Computed values

α-cristobalite SiO2(101) with 4.9 Q3 silanols (single Si-OH) per nm², reaction O-Si(OEt)3* + H2O → O-Si(OH)(OEt)2* + EtOH (co-reactant's ligand exchange; following O-H* + Si(OEt)4 → O-Si(OEt)3* + EtOH; the grafted Si is bonded to one O of the surface), 1.63 nm² supercell by r2SCAN+rVV10 (remark: not checked against measurements) => adsorption energy of the reactant before it reacts (negative values mean binding) -0.75 eV, E_rxn (separated products vs. separated reactants) 0.25 eV, energy of reaction from isolated reactants to isolated products, at the best site identified 0.11 eV, energy of reaction from isolated reactants to adsorbed products, before any product desorbs -0.13 eV, energy of desorption of the gaseous product 0.38 eV
Si(111) surface with H termination, reaction SiH4(g) + H* → SiH3* + H2(g) (exchange with a surface group; the molecule's Si atom gives one of its own H atoms to the leaving group, and takes the surface's) at a surface Si atom, 1.15 nm² supercell by rev-vdW-DF2//r2SCAN+rVV10 (remark: not checked against measurements) => adsorption energy of the reactant before it reacts (negative values mean binding) -0.14 eV, E_rxn (separated products vs. separated reactants) -0.22 eV, energy of reaction from isolated reactants to adsorbed products, before any product desorbs -0.27 eV, energy of desorption of the gaseous product 0.04 eV
bare a-InGaZnO4, etch step HCl(g) → Cl (on 2 Zn) + H (on 1 O) (HCl splitting its H-Cl bond, starting over Ga and O), 1.16 nm² supercell by r2SCAN+rVV10 (remark: not checked against measurements; one patch of a glass that a learned potential made) => ΔE_ads before reaction (negative if bound) -0.53 eV, ΔE from the separated reactants to the product -2.61 eV
NH2/NH-terminated β-Si3N4(0001) (6.0 NH2/nm², 6.0 NH/nm²), etch step (*N)2(*NH)Si(CH3) + HF(g) → (*N)2SiF(CH3)···*NH2 (HF adding across the Si-N back bond (to *NH)), cell area 1.50 nm² by rev-vdW-DF2//r2SCAN+rVV10 (remark: not checked against measurements) => ΔE_ads prior to reaction (< 0 when bound) -0.73 eV, reaction energy ΔEr (product relative to isolated reactants) 0.50 eV, product energy relative to the separated reactants at the best site found 0.42 eV
clean Ge(001)-2×1, strained by −3.0% in its plane, reaction PH3(g) → PH2* + H* (dissociative adsorption) at the two atoms of one dimer (bare Ge and bare Ge), 2.41 nm² cell by HSE06-D3(BJ)//r2SCAN+rVV10 (remark: not checked against measurements) => adsorption energy of the reactant before it reacts (negative values mean binding) -1.17 eV, ΔE_rxn from the separated reactants to the product -1.60 eV
H/Si(001)-(2×1), reaction Si3H8(g) + H* → Si2H5* + SiH4(g) (exchange with a surface group; the molecule's Si atom gives one of its own H atoms to the leaving group, and takes the surface's) at a surface Ge atom next to Si, 2.36 nm² supercell by RPBE//r2SCAN+rVV10 (remark: not checked against measurements) => adsorption energy of the reactant before it reacts (negative values mean binding) 0.45 eV, E_rxn (separated products vs. separated reactants) -0.04 eV, energy of reaction from isolated reactants to adsorbed products, before any product desorbs 0.15 eV, energy of desorption of the gaseous product -0.19 eV
otherwise hydrogen-terminated 4H-SiC(000-1) surface with steps one bilayer high, reaction AlCl3(g) → AlCl2* + Cl* (dissociative adsorption; AlCl2 goes to the Si atom and Cl to the C atom) at an atom of a step's edge and a top atom bonded to it (bare Si and bare C), 2.62 nm² supercell by HSE06-D3(BJ)//r2SCAN+rVV10 with a ωB97M-V cluster correction (remark: not checked against measurements) => adsorption energy of the reactant before it reacts (negative values mean binding) -3.53 eV, ΔE_rxn from the separated reactants to the product -1.16 eV
monoclinic HfO2(001) ALD starting surface with 7.6 bridging hydroxyls (OH) per nm², reaction O-H* + ZrCp(NMe2)3 → O-Zr(C5H5)(NMe2)2* + HNMe2 (first ligand exchange), 1.06 nm² supercell by RPBE//r2SCAN+rVV10 (remark: not checked against measurements) => adsorption energy of the reactant before it reacts (negative values mean binding) 2.13 eV, E_rxn (separated products vs. separated reactants) 0.53 eV, energy of reaction from isolated reactants to isolated products, at the best site identified 0.52 eV, energy of reaction from isolated reactants to adsorbed products, before any product desorbs 0.74 eV